Li6Mg5Ni14Cu4Bi16 [R-3m]
functional: r2SCAN+rVV10
cell volume per atom: 19.0 Å³ per atom

TlIn3P4 [P-43m, no. 215]
functional: HSE06
theoretical minimum direct energy gap: 0.91 eV